Task: estimate the PBEsol result for a (100)-oriented SrPtAuAl₅ surface (#44) (4.1 Å film) (remark: doubtful).
Answer: average DOS within approximately ±0.2 eV of the Fermi level 0.701 states/eV per atom

Task: estimate the r2SCAN+SOC result for La2Pt3AgGe4 (P-4m2).
Answer: average DOS within approximately ±0.4 eV of the Fermi level 0.433 states/eV per atom

Task: estimate the PET-MAD-S 1.6 (machine-learned potential) result for CsClF6 (R-3m).
Answer: Voigt–Reuss–Hill shear modulus 5.33 GPa, aggregate Young's modulus Y (VRH) 14.11 GPa, stiffness matrix element C11 20.95 GPa, stiffness matrix element C12 7.46 GPa, stiffness matrix element C13 10.89 GPa and stiffness matrix element C33 20.12 GPa

Q: What does HSE06 give for Si_Ga in Ti₆Ga₂C (#225) (1 in 8)?
A: The average DOS within approximately ±0.4 eV of the Fermi level is 0.572 states/eV per atom, the spin polarization ratio near the Fermi energy is -16.15 % and the largest atomic spin magnetic moment is 0.378 μ_B.